* dinickel silicide in #62, B diffusing interstitially: r2SCAN (remark: not checked against measurements; reaching this path from the most stable site may cost more) migration energy E_m within the (100) plane excluding ZPE 0.96 eV, migration energy E_m within the (100) plane including zero-point energy 0.93 eV